Simulation summary

Task: estimate the r²SCAN result for Np2AsN2 [P-3m1, #164].
Answer: nearest neighbours (Np–N) 2.23 Å and nearest neighbours (Np–As) 2.97 Å